Task: estimate the r²SCAN result for Cs2SrPb2Se2S2 in C2/m (remark: doubtful).
Answer: electron effective mass 0.43 m_e

Task: estimate the PBEsol result for MgZn4O5 in R3m.
Answer: electron effective mass 0.17 m_e

Q: What does WC give for NaLaAuSb in #216 (remark: doubtful)?
A: The electron effective mass is 0.18 m_e.

Q: What does PBEsol give for Cd4BeSeTe4 in #160?
A: The electron effective mass is 0.08 m_e.